DFT results

Li3Au (Fm-3m) was studied in DFT-PBE, where its electronic density of states near the Fermi level (within about 0.2 eV) equals 0.333 states/eV per atom and its mean Fermi speed equals 7.120 10⁵ m/s.
The (100) facet of BiO2Y2 (#139) (9.7-Å-thick slab) was studied in rev-vdW-DF2, where its electronic density of states near the Fermi level (within about 0.2 eV) equals 0.203 states/eV per atom.
The (001) facet of iron monoboride (FeB) (#62) (4.0-Å-thick slab) was studied in DFT-PBEsol, where its electronic density of states near the Fermi level (within about 0.2 eV) equals 0.386 states/eV per atom, its electron spin polarization in an energy window around EF equals -35.01 % and its largest on-site spin moment equals 2.221 μB.
Within DFT-r2SCAN, the (010) facet of HfO8TiW2 (#65) (3.4-Å-thick slab) is found to have an electronic density of states near the Fermi level (within about 0.2 eV) of 0.515 states/eV per atom.
Within PBE+D3, the (11-20) facet of AuCd (#187) (7.6-Å-thick slab) is found to have an electronic density of states near the Fermi level (within about 0.2 eV) of 0.445 states/eV per atom.
Within SCAN, GeSe2 (P-3m1) is found to have an electronic density of states near the Fermi level (within about 0.2 eV) of 0.207 states/eV per atom and a mean Fermi speed of 3.030 10⁵ m/s.
Within DFT-PBE, a slab model of the (0001) surface of FeRu3 (around 8 angstroms thick, outermost iron swapped out for rhodium) (remark: doubtful) is found to have an electronic density of states near the Fermi level (within about 0.2 eV) of 1.137 states/eV per atom.
Within DFT-PBE, the (11-20) surface of CoPd (P-6m2) (9.3 Å film) is found to have an electronic density of states near the Fermi level (within about 0.2 eV) of 1.223 states/eV per atom, an electron spin polarization in an energy window around EF of -75.60 % and a largest on-site spin moment of 2.045 μB.
Within DFT (LDA), a 2D sheet of 1T-titanium(IV) selenide (layer count 5) is found to have an electronic density of states near the Fermi level (within about 0.2 eV) of 0.334 states/eV per atom.
The (0001) facet of D019 Mg3Sn (12.9-Å-thick slab) was studied in DFT-r2SCAN (remark: doubtful), where its electronic density of states near the Fermi level (within about 0.2 eV) equals 0.379 states/eV per atom.
Within optB88-vdW, the (100) facet of ordered NbAs0.5P0.5 (#44) (5.0-Å-thick slab) is found to have an electronic density of states near the Fermi level (within about 0.2 eV) of 0.777 states/eV per atom.
Within DFT (LDA), the (010) surface of WGeSi (Cmcm) (16.1 Å film) is found to have an electronic density of states near the Fermi level (within about 0.2 eV) of 0.512 states/eV per atom.
Within r²SCAN+D3(BJ), O4RuTi (#65) is found to have an electronic density of states near the Fermi level (within about 0.2 eV) of 0.391 states/eV per atom, an electron spin polarization in an energy window around EF of -89.66 % and a largest on-site spin moment of 1.139 μB.
NbW2S6 (Cm) was studied in PBE+D3(BJ), where its electronic density of states near the Fermi level (within about 0.2 eV) equals 0.341 states/eV per atom.
Within DFT-PBE, B2NbSc (#31) is found to have an electronic density of states near the Fermi level (within about 0.2 eV) of 0.593 states/eV per atom.
Within PBE+rVV10L, Ga2H2Sr (#164) is found to have an electronic density of states near the Fermi level (within about 0.2 eV) of 0.052 states/eV per atom.
The (100) facet of Cu2NbTi (#10) (9.6-Å-thick slab) was studied in DFT (LDA), where its electronic density of states near the Fermi level (within about 0.2 eV) equals 1.103 states/eV per atom.
Co2NiSi6 (#139) was studied in DFT-PBE, where its electronic density of states near the Fermi level (within about 0.2 eV) equals 0.242 states/eV per atom.
Within r²SCAN+rVV10, WC-type niobium(III) nitride is found to have an electronic density of states near the Fermi level (within about 0.2 eV) of 0.090 states/eV per atom.
Within DFT (LDA), Se4SnTa (#10) (remark: doubtful: the cell's symmetry or starting geometry may have kept it from a lower structure) is found to have an electronic density of states near the Fermi level (within about 0.2 eV) of 0.441 states/eV per atom.
Within DFT-PBEsol, the (0001) facet of Mn3Sn (#194) (6.4-Å-thick slab) is found to have an electronic density of states near the Fermi level (within about 0.2 eV) of 1.312 states/eV per atom, an electron spin polarization in an energy window around EF of -4.45 % and a largest on-site spin moment of 2.353 μB.
The (100) facet of Be2CaGe2 (#129) (6.0-Å-thick slab) was studied in DFT (LDA), where its electronic density of states near the Fermi level (within about 0.2 eV) equals 0.397 states/eV per atom.
The (11-20) facet of Co2CuTa (#156) (5.3-Å-thick slab) was studied in DFT-PBE, where its electronic density of states near the Fermi level (within about 0.2 eV) equals 1.099 states/eV per atom, its electron spin polarization in an energy window around EF equals -23.92 % and its largest on-site spin moment equals 1.710 μB.
Within rVV10, B27 titanium monosilicide is found to have an electronic density of states near the Fermi level (within about 0.2 eV) of 0.295 states/eV per atom.